PBEsol run on AlGa3P4 [P-43m, No. 215], (001) biaxial strain, ε = -2.4% (remark: doubtful) finished: mean electronic relative permittivity = 9.948, long-wavelength refractive index (mean over directions) = 3.154